- Ag (metallic silver), (111) facet, thickness t = 11.7 Å: MEAM (force field) surface energy 0.83 J/m²; vs lab value: Ag (Fm-3m): mean surface energy 1.14 J/m² (crystal-vapour)
- MoNi (P4/mmm), (110) surface, 11.1 Å film: rSCAN (remark: doubtful: it includes the strain energy of another functional's geometry) surface energy 2.64 J/m²
- beta-gallium sesquioxide (C2/m), (110) facet, thickness t = 6.0 Å: DFT-PBE surface energy 0.99 J/m²
- FeGa3 (P42/mnm), (100) surface, 12.4 Å film: PET-OMat-S+D3(BJ) (machine-learned potential) surface energy 1.96 J/m²
- Nb2AsP (Imm2), (010) surface, 6.9 Å film: DFT-PBE surface energy 2.37 J/m²
- CdO (cadmium monoxide) (P42/mnm), (100) facet, thickness t = 9.2 Å: SevenNet-l3i5 (machine-learned potential) surface energy 0.47 J/m²; vs lab value: CdO (Fm-3m): mean surface energy 0.5 J/m² (rough surface enthalpy from heat of dissolution of powder, heat of solution calorimetry)
- O4RhTa (I41md), (110) facet, thickness t = 4.7 Å: BLYP (remark: doubtful: it includes the strain energy of another functional's geometry) surface energy 0.96 J/m²
- SrCaNi4As4 (C2/m), (010) surface, 6.1 Å film: DFT-PBEsol surface energy 1.11 J/m²
- CoFe2Mn (P4mm), (110) facet, thickness t = 6.0 Å: DFT-PBE surface energy 2.57 J/m²
- Bi2Se3 (dibismuth triselenide) (Pnma), (010) facet, thickness t = 6.2 Å: DFT-PBEsol surface energy 0.44 J/m²
- AlCu5 (P2/m), (001) facet, thickness t = 19.0 Å: DFT-PBEsol (remark: doubtful: it includes the strain energy of another functional's geometry) surface energy 1.98 J/m²
- InSe4Ta4Te4 (F-43m), (001) facet, thickness t = 5.6 Å: DFT-PBE surface energy 0.28 J/m²
- layered alpha-lithium aluminium oxide, (11-20) facet, thickness t = 8.5 Å: DFT-PBE surface energy 1.99 J/m²
- CaSb2 (calcium diantimonide) (Cmcm), (100) facet, thickness t = 11.4 Å: DFT-PBEsol surface energy 0.78 J/m²
- NiPdSi2 (P21/m), (010) facet, thickness t = 6.8 Å: MACE-MPA-0 (machine-learned potential) surface energy 1.56 J/m²
- CdAs2O6 (cadmium metaarsenate) (P-31m), (11-20) facet, thickness t = 9.8 Å: SevenNet-l3i5+D3(BJ) (machine-learned potential) surface energy 1.24 J/m²